According to r2SCAN meta-GGA, an In atom (bonded to 4 O; 3.07 Å from the defect) at interstitial H (charge -1; as H on metal; nearest metals Zn at 1.7 Å, In at 1.9 Å, Ga at 2.9 Å, In at 3.1 Å and Ga at 3.5 Å) in a-InGaZnO4 model prepared by cooling at 270 K/ps (remark: not checked against measurements; a learned potential made the glass; usually not the lowest form at this charge; includes a lasting rearrangement of the glass; without the cell's charged background, about 0.2 eV higher per unit of positive charge; with the core hole its sign may differ) has an initial-state In 1s core-level shift (CLS) from the mean In binding energy in the defect-free film of -0.42 eV and an initial-state In 1s core-level binding energy shift relative to the same atom in the defect-free structure of -0.17 eV.